Computed values

[DLPNO-CCSD(T)/CBS//B3LYP-D4 plus ωB97M-V/SMD solvation with no outer waters] the aqueous equilibrium [Ti(OH)4(H2O)2] + C4H7NO4 ⇌ [Ti(C4H6NO4)(OH)3(H2O)] + 2 H2O, ligand, in any protonation state: L-aspartate (remark: not checked against measurements, and ωB97M-V/SMD's mean absolute error on binding constants is 8.1 log units): base-10 logarithm of the equilibrium constant at 25 °C = 7.9
[PBEsol (partly with r2SCAN force constants) + T-matrix and Boltzmann transport] monoclinic HfO₂ in P2₁/c, Hf-site In, q = -1, w/o free-carrier scattering, directional avg. (remark: the same calculation in r2SCAN missed its lab check on dopants that give free carriers; the defect's scattering is probably a little low; the host's anharmonic force constants fit less well than usual): number density of defects degrading the 300 K lattice thermal conductivity by 10% = 2.1e+20 cm^-3